- IrYGe2 in Immm: r²SCAN volume per atom 18.9 Å³ per atom
- Eu2GeS4 in P21: PBE ΔE_f -1.39 eV atom⁻¹